First-principles data

DFT (r2SCAN) gives Tl2SiS3 (P-1, triclinic) a volumetric mass density of 5.42 g/cm^3, a formation energy with respect to competing phases of -10 meV/atom and a cohesive energy of 3.64 eV per atom. When it is measured, the density is 5.57 g/cm³ (triclinic, calculated from lattice parameters, X-ray).